Computed values

With DFT-HSE06, we obtain for Al4AsPSb2 (P2/m) (remark: doubtful: it includes the strain energy of another functional's geometry) an energy of mixing ΔE_mix (reference states: Al2AsSb and Al2PSb, both in space group R-3m) of 3.564 meV/atom. Calculations on Al8AsP3Sb4 (R-3m) with LAK (remark: doubtful: it includes the strain energy of another functional's geometry) yield an energy of mixing ΔE_mix (reference states: Al2AsSb and Al2PSb, both in space group R-3m) of 3.647 meV/atom.